First-principles data

With r2SCAN+rVV10, we obtain for the band of the antisymmetric C-H stretch of CH3 bonded to N (the lower in wavenumber of 2 such; 2 modes per cell) at the reacting site before the step O-Hf(C5H5)(NMe2)(OH)* + H2O → O-Hf(C5H5)(OH)2* + HNMe2 (earlier: HfCp(NMe2)3 binds at O-H and loses NMe2 as HNMe2, then H2O replaces the grafted group's NMe2 with OH, releasing HNMe2) on α-cristobalite SiO$_{2}$(101) slab bearing 4.9 single silanols (≡Si-OH) per square nanometer of surface (1.6 nm² cell) a mean internuclear distance r of the bonds taking part in the stretch of 1.100 Å and a longitudinal Cartesian force constant between the bonded atoms of 27.8 eV/Å².